Calculated properties

At the r2SCAN+rVV10 level, MgCN2(01-12) with a V3Si(100) overlayer (remark: this method failed a lab check: work of separation) shows a W_sep of 1.01 J/m².
According to r2SCAN+rVV10, Ni(100) with a LiNbO3(11-20) overlayer (remark: this method missed its lab check) has a film electronic permittivity (out-of-plane) of 5.06.
At the r2SCAN with HSE06 band edges level, VRh3 on α-Ga2O3(11-20) (remark: this method failed its lab check) shows an n-type Schottky barrier height of 0.69 eV and a p-type Schottky barrier height of 3.94 eV.
At the a dielectric-dependent hybrid + SOC level, the NaTa0.5Nb0.5O3/La0.5Bi0.5InO3 interface on a (001) BaTiO3 substrate (remark: this method failed a lab check: barrier for electrons) shows a conduction band step from NaTa0.5Nb0.5O3 to La0.5Bi0.5InO3 of 1.047 eV.
At the r2SCAN+rVV10 level, MgGeAs2(001) with a Ni3Sn4(001) overlayer shows a shortest distance across the interface of 2.27 Å and an interface dipole potential step ΔV of -0.14 eV.
At the r2SCAN level, a MoB/In2AsP(001) stack shows an interface energy of 1.57 J/m².
According to r2SCAN+rVV10 with HSE06 band edges, a rhombohedral InSe(0001)/GdVO4(100) junction (remark: 4f levels left out) has a valence band step from GdVO4 to InSe of 2.75 eV and a conduction band step from GdVO4 to InSe of -0.59 eV.
At the r2SCAN with HSE06 band edges level, a Lu/CdS(000-1) stack (remark: this method failed a lab check: a barrier's change between two contacts on one III–V crystal; this method failed a lab check: a barrier's change between two nitrides or other such compounds on Si or Ge) shows an n-type Schottky barrier height of -0.82 eV and a p-type Schottky barrier height of 2.98 eV.
According to r2SCAN+rVV10 with HSE06 band edges, a hexagonal BN(0001)/SiC2N4(111) junction has a valence band step from SiC2N4 to BN of -0.58 eV and a conduction band step from SiC2N4 to BN of -0.63 eV.
According to HSE06 + SOC, the Zn0.3125Mg0.6875S/Ge interface on a (110) GaAs substrate has a valence band step from Ge to Zn0.3125Mg0.6875S of -2.817 eV, a computed band gap Eg of Zn0.3125Mg0.6875S of 3.848 eV and a computed band gap Eg of Ge of 0.711 eV.
According to r2SCAN+rVV10, I4/mmm TiAl3(001) on P-1 CaGe2O5(010) (remark: this method failed a lab check: work of separation) has a W_sep of 1.70 J/m².
According to r2SCAN+rVV10 with HSE06 band edges, a GaP(100)/Zn3P2(001) junction has a valence band step from Zn3P2 to GaP of -0.61 eV and a conduction band step from Zn3P2 to GaP of 0.43 eV.
According to r2SCAN+rVV10, Th(100) with an Ir3Si(001) overlayer has a W_sep of 5.05 J/m², a shortest distance across the interface of 2.78 Å and a V_CPD of 1.90 eV.
At the r2SCAN+rVV10 level, RuO2(100) with a cubic HfO2(110) (distorted by relaxation) overlayer (remark: an idealized interface; this method failed its lab check) shows an inverse areal capacitance of the interface with ions held fixed of 3.2 m²/F and an excess equivalent oxide thickness Δteq at fixed ionic positions of 1.1 Å.
According to HSE06 + SOC, GaAs0.5P0.4375Sb0.0625/Ge on GaAs(110) has a valence band step from Ge to GaAs0.5P0.4375Sb0.0625 of -0.629 eV, a computed band gap Eg of GaAs0.5P0.4375Sb0.0625 of 1.475 eV and a computed band gap Eg of Ge of 0.711 eV.
At the r2SCAN+rVV10 with HSE06 band edges level, ZrNBr on Bi2Te3 (remark: this method failed a lab check: barrier for holes) shows a valence band step from ZrNBr to Bi2Te3 of 1.394 eV.
According to r2SCAN, amorphous GaYO3 on Si (remark: a learned potential made the glass; this method failed its lab check) has a gate dielectric density of 4.961 g cm⁻³ and an ion-clamped dielectric constant of the insulator of 3.523.
At the r2SCAN+rVV10 with HSE06 band edges level, a Sc2Si2O7(010)/cubic GeTe(111) junction shows a valence band step from GeTe to Sc2Si2O7 of -4.30 eV and a conduction band step from GeTe to Sc2Si2O7 of 1.81 eV.
According to r2SCAN+rVV10, BaHCl(001) with a NaO(10-10) overlayer has a W_sep of 0.70 J/m², a shortest distance across the interface of 2.49 Å and an interface dipole potential step ΔV of -1.87 eV.
At the r2SCAN level, a LaRu2/SiGe(110) stack shows an interface energy of -1.40 J/m².
At the r2SCAN+rVV10 level, NiGe(001) with a TaB2(10-11) overlayer shows a W_sep of 2.19 J/m², a shortest distance across the interface of 1.99 Å and a V_CPD of -0.08 eV.
According to r2SCAN+rVV10, 1L-ZrS3/1L-GeI2 has an interlayer adhesion energy of 12.95 meV/Å², a d_interlayer of 3.536 Å and a potential step due to the interface dipole of 0.017 eV.
According to r2SCAN+rVV10, CuGaSe2(110) with a ZnSiAs2(110) overlayer has a W_sep of 1.45 J/m², a minimum film–substrate interatomic distance of 2.35 Å and an interfacial dipole shift of 0.05 eV.
At the r2SCAN+rVV10 with HSE06 band edges level, an AlP(100)/ZnO(11-20) junction shows a valence band step from ZnO to AlP of 1.49 eV and a conduction band step from ZnO to AlP of 1.23 eV.